1. reduced-density amorphous InGaZnO4 (ρ = 5.24 g cm⁻³), O atom (neighbours Ga at 2.01 Å (which has 5 O), Zn at 2.07 Å (5 O), In at 2.16 Å (4 O), In at 2.35 Å (6 O); 2.1 Å from the defect) at an O vacancy (charge +1; the missing O was bonded to 2 In and 1 Ga; nearest metals In at 1.9 Å, In at 2.0 Å, Ga at 2.1 Å, Ga at 2.9 Å and In at 3.5 Å): r2SCAN (remark: a learned potential made the glass; this form is never the stable one in HSE06) net s spin on the atom (in its PAW sphere) 0.010 electrons, net p spin on the atom (in its PAW sphere) 0.083 electrons